compound & space group & case & theory & result \\
\hline
Mg5ZnGa4 & P4/mmm & - & DFT-PBEsol & D(E) averaged from about 0.4 eV below to about 0.4 eV above E$_F$ 0.364 states/eV per atom \\
(0 1 0)-oriented CuLa$_2$Sn$_6$ surface & Amm2 & 8.9 Å slab & DFT-PBEsol & computed electronic band gap 0.00 eV \\